Computed values

When orthorhombic Mg₂Zn₂In (No. 65) is calculated with r²SCAN, the free-carrier plasma frequency is 8.42 eV, the root-mean-square Fermi velocity is 12.8 ×10⁵ m/s, the interconnect figure of merit ρλ is 9.30 ×10⁻¹⁶ Ω m², the min. plasma freq. is 7.93 eV, the largest intraband plasma frequency is 9.04 eV and the ρλ product along the best axis is 8.39 ×10⁻¹⁶ Ω m².